Simulation summary

According to r2SCAN, tetragonal ordered Ba0.8Sr0.2O [I4/m] has a Fröhlich coupling constant α for holes of 5.09, a binding energy E_pol of a hole polaron of 273 meV and an effective longitudinal optical phonon frequency of 50 meV.

According to r2SCAN, rhombohedral LaAl(BO3)2 [R-3] has a Fröhlich coupling constant α for holes of 7.31 and an effective longitudinal optical phonon frequency of 57 meV.

At the r2SCAN level, Mg2ZnMoO6 [R3] shows a Fröhlich coupling constant α for holes of 3.72, a binding energy E_pol of a hole polaron of 243 meV and an effective longitudinal optical phonon frequency of 64 meV.

At the r2SCAN level, tetragonal calcium silver vanadium oxide CaAg2V4O12 [P4/nbm] shows a Fröhlich coupling constant α for holes of 2.99, a binding energy E_pol of a hole polaron of 171 meV, a h⁺ polaron eff. mass of 5.2 m₀ and an effective longitudinal optical phonon frequency of 55 meV.

At the r2SCAN level, monoclinic La4N2Se2S [C2/m] shows a Fröhlich coupling constant α for holes of 1.86, a binding energy E_pol of a hole polaron of 69 meV, a h⁺ polaron eff. mass of 1.1 m₀ and an effective longitudinal optical phonon frequency of 36 meV.

According to r2SCAN, orthorhombic Zn2(TeO3)F2 [Pnma] has a Fröhlich coupling constant α for holes of 8.49 and an effective longitudinal optical phonon frequency of 51 meV.

According to r2SCAN, TaO2 [I41/a] has a Fröhlich coupling constant α for holes of 2.66, a binding energy E_pol of a hole polaron of 146 meV and an effective longitudinal optical phonon frequency of 53 meV.

At the r2SCAN level, tetragonal sodium uranium oxide Na4UO5 [I4/m] shows a Fröhlich coupling constant α for holes of 6.08 and an effective longitudinal optical phonon frequency of 58 meV.

According to r2SCAN+rVV10 and r2SCAN, monoclinic Ba6Te5S [C2/m] has a Fröhlich coupling constant α for holes of 2.30, a binding energy E_pol of a hole polaron of 45 meV, a h⁺ polaron eff. mass of 0.99 m₀ and an effective longitudinal optical phonon frequency of 19 meV.

According to r2SCAN, hexagonal lanthanum silver tin sulfide La3AgSnS7 [P6_3] has a Fröhlich coupling constant α for holes of 2.05, a binding energy E_pol of a hole polaron of 65 meV, a h⁺ polaron eff. mass of 1.7 m₀ and an effective longitudinal optical phonon frequency of 31 meV.

According to r2SCAN+rVV10 and r2SCAN, K2PdAs2 [Cmcm] has a Fröhlich coupling constant α for holes of 1.92, a binding energy E_pol of a hole polaron of 34 meV, a h⁺ polaron eff. mass of 1.6 m₀ and an effective longitudinal optical phonon frequency of 17 meV.

At the r2SCAN+rVV10 and r2SCAN level, orthorhombic lead oxide PbO [Pmn2_1] shows a Fröhlich coupling constant α for holes of 2.72, a binding energy E_pol of a hole polaron of 132 meV, a h⁺ polaron eff. mass of 3.2 m₀ and an effective longitudinal optical phonon frequency of 46 meV.

According to r2SCAN, monoclinic barium vanadium oxide Ba2V2O7 [C2/m] has a Fröhlich coupling constant α for holes of 6.92 and an effective longitudinal optical phonon frequency of 44 meV.

According to r2SCAN, monoclinic CaP2S6 [C2/c] has a Fröhlich coupling constant α for holes of 2.92, a binding energy E_pol of a hole polaron of 93 meV, a h⁺ polaron eff. mass of 3.7 m₀ and an effective longitudinal optical phonon frequency of 30 meV.

According to r2SCAN+rVV10 and r2SCAN, rhombohedral zirconium tin oxide ZrSnO3 [R-3] has a Fröhlich coupling constant α for holes of 1.63, a binding energy E_pol of a hole polaron of 118 meV, a h⁺ polaron eff. mass of 0.80 m₀ and an effective longitudinal optical phonon frequency of 71 meV.

At the r2SCAN+rVV10 and r2SCAN level, tetragonal Al2SiTe [I-42d] shows a Fröhlich coupling constant α for holes of 0.254, a binding energy E_pol of a hole polaron of 9.9 meV, a h⁺ polaron eff. mass of 0.37 m₀ and an effective longitudinal optical phonon frequency of 39 meV.

At the r2SCAN level, tetragonal hafnium iron platinum antimonide Hf2FePtSb2 [I-42d] shows a Fröhlich coupling constant α for holes of 0.504, a binding energy E_pol of a hole polaron of 16 meV, a h⁺ polaron eff. mass of 1.5 m₀ and an effective longitudinal optical phonon frequency of 32 meV.

According to r2SCAN+rVV10 and r2SCAN, orthorhombic hafnium tin telluride HfSnTe4 [Cmc2_1] has a Fröhlich coupling constant α for holes of 0.354, a binding energy E_pol of a hole polaron of 5.3 meV, a h⁺ polaron eff. mass of 0.39 m₀ and an effective longitudinal optical phonon frequency of 15 meV.

At the r2SCAN+rVV10 and r2SCAN level, monoclinic yttrium scandium indium selenide YSc2In3Se6 [C2/m] shows a Fröhlich coupling constant α for holes of 0.952, a binding energy E_pol of a hole polaron of 19 meV, a h⁺ polaron eff. mass of 0.25 m₀ and an effective longitudinal optical phonon frequency of 20 meV.

At the r2SCAN level, monoclinic calcium tin sulfide Ca5SnS6 [C2/m] shows a Fröhlich coupling constant α for holes of 4.35, a binding energy E_pol of a hole polaron of 161 meV and an effective longitudinal optical phonon frequency of 35 meV.

At the r2SCAN level, AgTi2(PO4)3 [R-3c] shows a Fröhlich coupling constant α for holes of 5.36, a binding energy E_pol of a hole polaron of 447 meV and an effective longitudinal optical phonon frequency of 78 meV.

At the r2SCAN level, monoclinic lanthanum scandium aluminum sulfide La2ScAlS6 [P2_1/c] shows a Fröhlich coupling constant α for holes of 1.46, a binding energy E_pol of a hole polaron of 62 meV, a h⁺ polaron eff. mass of 0.84 m₀ and an effective longitudinal optical phonon frequency of 41 meV.

At the r2SCAN level, cubic zinc titanium oxide Zn2TiO4 [Fd-3m] shows a Fröhlich coupling constant α for holes of 2.58, a binding energy E_pol of a hole polaron of 196 meV, a h⁺ polaron eff. mass of 2.8 m₀ and an effective longitudinal optical phonon frequency of 73 meV.

At the r2SCAN+rVV10 and r2SCAN level, Ag3TaSe4 [P-43m] shows a Fröhlich coupling constant α for holes of 0.263, a binding energy E_pol of a hole polaron of 6.2 meV, a h⁺ polaron eff. mass of 0.74 m₀ and an effective longitudinal optical phonon frequency of 23 meV.